DFT results

Sr2AgGa (#123) by PET-OMat-S (machine-learned potential) -> bulk modulus 29 GPa
Zr10AlSnSb4 (#97) by DFT-PBEsol -> bulk modulus 121 GPa
Pd6Cu2Ge (#189) by DFT-PBEsol -> bulk modulus 186 GPa
HfSnSSe3 (#6) by rVV10 -> bulk modulus 28 GPa
BaRuP (#129) by DFT-PBEsol -> bulk modulus 37 GPa
Zr2Ti2VN5 (#107) by DFT-PBEsol -> bulk modulus 279 GPa
Y2PoTe (P4/mmm) by DFT-r2SCAN -> bulk modulus 61 GPa
Ge4Te3Se (#166) by rVV10 -> bulk modulus 27 GPa